formula, symmetry, case, method, remark, surface-state fraction G_SS/G of the ballistic conductance (states over 75% localised within 5 Å of the surface) [%]
TaAs, I41md, "free-standing 2.93 nm thick (001) film, 20 atomic layers, unlike faces with the top one Ta-terminated, 300 K, current along the less conductive in-plane <100> axis, by projection on atomic spheres", r2SCAN, "magnetic here, unlike the bulk, perhaps spuriously", 39